DFT results

When a homonuclear pair of neutral phosphorus atoms in isolation (lowest electronic state found, classical scattering by the repulsive part of the potential, P striking P at rest, by laboratory energy) is calculated with scalar-relativistic r2SCAN (remark: not checked against measurements), the S_n(E = 200 eV) is 302 eV Å², the S_n(E = 600 eV) is 481 eV Å², the S_n(E = 2000 eV) is 727 eV Å² and the S_n(E = 6000 eV) is 894 eV Å². When an isolated pair of neutral H and Re atoms (lowest electronic state found, classical scattering by the repulsive part of the potential, Re striking H at rest, by laboratory energy) is calculated with scalar-relativistic r2SCAN (remark: not checked against measurements), the S_n(E = 18573 eV) is 236 eV Å², the S_n(E = 55719 eV) is 350 eV Å², the S_n(E = 185729 eV) is 452 eV Å² and the S_n(E = 557188 eV) is 502 eV Å². We ran scalar-relativistic r2SCAN on an isolated neutral H–Hg atom pair (lowest electronic state found, classical scattering by the repulsive part of the potential, Hg striking H at rest, by laboratory energy) (remark: not checked against measurements) and found that its S_n(E = 20000 eV) is 244 eV Å², its S_n(E = 60000 eV) is 366 eV Å², its S_n(E = 200000 eV) is 476 eV Å² and its S_n(E = 600000 eV) is 524 eV Å². We ran scalar-relativistic r2SCAN on an isolated neutral Ga–Ir atom pair (lowest electronic state found, classical scattering by the repulsive part of the potential, Ir striking Ga at rest, by laboratory energy) (remark: not checked against measurements) and found that its S_n(E = 376 eV) is 663 eV Å², its S_n(E = 1127 eV) is 1290 eV Å², its S_n(E = 3757 eV) is 2450 eV Å² and its S_n(E = 11271 eV) is 4160 eV Å². We ran scalar-relativistic r2SCAN on an isolated neutral H–Nb atom pair (lowest electronic state found, classical scattering by the repulsive part of the potential, H striking Nb at rest, by laboratory energy) (remark: not checked against measurements) and found that its S_n(E = 101 eV) is 2.36 eV Å², its S_n(E = 303 eV) is 3.27 eV Å², its S_n(E = 1011 eV) is 3.61 eV Å² and its S_n(E = 3033 eV) is 3.42 eV Å². When an isolated neutral Sc–Ba atom pair (lowest electronic state found, classical scattering by the repulsive part of the potential, Ba striking Sc at rest, by laboratory energy) is calculated with scalar-relativistic r2SCAN (remark: not checked against measurements), the S_n(E = 405 eV) is 736 eV Å², the S_n(E = 1216 eV) is 1330 eV Å², the S_n(E = 4055 eV) is 2230 eV Å² and the S_n(E = 12164 eV) is 3410 eV Å². We ran scalar-relativistic r2SCAN on an isolated neutral Al–Zr atom pair (lowest electronic state found, classical scattering by the repulsive part of the potential, Al striking Zr at rest, by laboratory energy) (remark: not checked against measurements) and found that its S_n(E = 130 eV) is 175 eV Å², its S_n(E = 389 eV) is 298 eV Å², its S_n(E = 1296 eV) is 474 eV Å² and its S_n(E = 3887 eV) is 668 eV Å². When an isolated neutral Hf–W atom pair (lowest electronic state found, classical scattering by the repulsive part of the potential, Hf striking W at rest, by laboratory energy) is calculated with scalar-relativistic r2SCAN (remark: not checked against measurements), the S_n(E = 197 eV) is 485 eV Å², the S_n(E = 591 eV) is 1000 eV Å², the S_n(E = 1971 eV) is 2050 eV Å² and the S_n(E = 5913 eV) is 3680 eV Å². We ran scalar-relativistic r2SCAN on an isolated neutral Rh–Sb atom pair (lowest electronic state found, classical scattering by the repulsive part of the potential, Sb striking Rh at rest, by laboratory energy) (remark: not checked against measurements) and found that its S_n(E = 218 eV) is 576 eV Å², its S_n(E = 655 eV) is 1130 eV Å², its S_n(E = 2183 eV) is 2100 eV Å² and its S_n(E = 6550 eV) is 3450 eV Å². When an isolated neutral Se–Re atom pair (lowest electronic state found, classical scattering by the repulsive part of the potential, Re striking Se at rest, by laboratory energy) is calculated with scalar-relativistic r2SCAN (remark: not checked against measurements), the S_n(E = 336 eV) is 669 eV Å², the S_n(E = 1007 eV) is 1300 eV Å², the S_n(E = 3358 eV) is 2450 eV Å² and the S_n(E = 10074 eV) is 4110 eV Å². When an isolated neutral Mg–Ba atom pair (lowest electronic state found, classical scattering by the repulsive part of the potential, Mg striking Ba at rest, by laboratory energy) is calculated with scalar-relativistic r2SCAN (remark: not checked against measurements), the S_n(E = 118 eV) is 132 eV Å², the S_n(E = 353 eV) is 216 eV Å², the S_n(E = 1177 eV) is 357 eV Å² and the S_n(E = 3531 eV) is 503 eV Å². When an isolated neutral As–Os atom pair (lowest electronic state found, classical scattering by the repulsive part of the potential, Os striking As at rest, by laboratory energy) is calculated with scalar-relativistic r2SCAN (remark: not checked against measurements), the S_n(E = 354 eV) is 669 eV Å², the S_n(E = 1062 eV) is 1310 eV Å², the S_n(E = 3539 eV) is 2470 eV Å² and the S_n(E = 10617 eV) is 4160 eV Å². We ran scalar-relativistic r2SCAN on an isolated neutral B–Rh atom pair (lowest electronic state found, classical scattering by the repulsive part of the potential, Rh striking B at rest, by laboratory energy) (remark: not checked against measurements) and found that its S_n(E = 1052 eV) is 407 eV Å², its S_n(E = 3156 eV) is 729 eV Å², its S_n(E = 10519 eV) is 1120 eV Å² and its S_n(E = 31558 eV) is 1460 eV Å². When an isolated neutral K–La atom pair (lowest electronic state found, classical scattering by the repulsive part of the potential, La striking K at rest, by laboratory energy) is calculated with scalar-relativistic r2SCAN (remark: not checked against measurements), the S_n(E = 455 eV) is 771 eV Å², the S_n(E = 1366 eV) is 1360 eV Å², the S_n(E = 4553 eV) is 2260 eV Å² and the S_n(E = 13658 eV) is 3380 eV Å². When an isolated neutral Kr–Mo atom pair (lowest electronic state found, classical scattering by the repulsive part of the potential, Mo striking Kr at rest, by laboratory energy) is calculated with scalar-relativistic r2SCAN (remark: not checked against measurements), the S_n(E = 215 eV) is 525 eV Å², the S_n(E = 644 eV) is 975 eV Å², the S_n(E = 2145 eV) is 1720 eV Å² and the S_n(E = 6435 eV) is 2700 eV Å². When an isolated neutral He–Br atom pair (lowest electronic state found, classical scattering by the repulsive part of the potential, He striking Br at rest, by laboratory energy) is calculated with scalar-relativistic r2SCAN (remark: not checked against measurements), the S_n(E = 105 eV) is 13.9 eV Å², the S_n(E = 315 eV) is 20.4 eV Å², the S_n(E = 1050 eV) is 25.1 eV Å² and the S_n(E = 3150 eV) is 26.9 eV Å². When an isolated pair of neutral I and Ba atoms (lowest electronic state found, classical scattering by the repulsive part of the potential, Ba striking I at rest, by laboratory energy) is calculated with scalar-relativistic r2SCAN (remark: not checked against measurements), the S_n(E = 208 eV) is 705 eV Å², the S_n(E = 625 eV) is 1270 eV Å², the S_n(E = 2082 eV) is 2280 eV Å² and the S_n(E = 6246 eV) is 3590 eV Å². We ran scalar-relativistic r2SCAN on an isolated pair of neutral Xe and Bi atoms (lowest electronic state found, classical scattering by the repulsive part of the potential, Xe striking Bi at rest, by laboratory energy) (remark: not checked against measurements) and found that its S_n(E = 163 eV) is 514 eV Å², its S_n(E = 488 eV) is 975 eV Å², its S_n(E = 1628 eV) is 1860 eV Å² and its S_n(E = 4885 eV) is 3090 eV Å². We ran scalar-relativistic r2SCAN on an isolated neutral Zn–In atom pair (lowest electronic state found, classical scattering by the repulsive part of the potential, Zn striking In at rest, by laboratory energy) (remark: not checked against measurements) and found that its S_n(E = 157 eV) is 321 eV Å², its S_n(E = 471 eV) is 619 eV Å², its S_n(E = 1569 eV) is 1110 eV Å² and its S_n(E = 4708 eV) is 1780 eV Å². We ran scalar-relativistic r2SCAN on an isolated neutral Cl–Te atom pair (lowest electronic state found, classical scattering by the repulsive part of the potential, Te striking Cl at rest, by laboratory energy) (remark: not checked against measurements) and found that its S_n(E = 460 eV) is 720 eV Å², its S_n(E = 1380 eV) is 1280 eV Å², its S_n(E = 4599 eV) is 2170 eV Å² and its S_n(E = 13798 eV) is 3130 eV Å². We ran scalar-relativistic r2SCAN on an isolated pair of neutral Zn and I atoms (lowest electronic state found, classical scattering by the repulsive part of the potential, I striking Zn at rest, by laboratory energy) (remark: not checked against measurements) and found that its S_n(E = 294 eV) is 594 eV Å², its S_n(E = 882 eV) is 1140 eV Å², its S_n(E = 2941 eV) is 2130 eV Å² and its S_n(E = 8823 eV) is 3360 eV Å². We ran scalar-relativistic r2SCAN on an isolated neutral Kr–Pd atom pair (lowest electronic state found, classical scattering by the repulsive part of the potential, Kr striking Pd at rest, by laboratory energy) (remark: not checked against measurements) and found that its S_n(E = 179 eV) is 407 eV Å², its S_n(E = 536 eV) is 793 eV Å², its S_n(E = 1787 eV) is 1490 eV Å² and its S_n(E = 5362 eV) is 2330 eV Å². When an isolated neutral B–Cs atom pair (lowest electronic state found, classical scattering by the repulsive part of the potential, B striking Cs at rest, by laboratory energy) is calculated with scalar-relativistic r2SCAN (remark: not checked against measurements; the basis may hold a barely bound electron too tightly), the S_n(E = 1081 eV) is 111 eV Å² and the S_n(E = 3244 eV) is 139 eV Å². When an isolated neutral Ge–Ta atom pair (lowest electronic state found, classical scattering by the repulsive part of the potential, Ge striking Ta at rest, by laboratory energy) is calculated with scalar-relativistic r2SCAN (remark: not checked against measurements), the S_n(E = 140 eV) is 260 eV Å², the S_n(E = 420 eV) is 502 eV Å², the S_n(E = 1401 eV) is 949 eV Å² and the S_n(E = 4204 eV) is 1600 eV Å².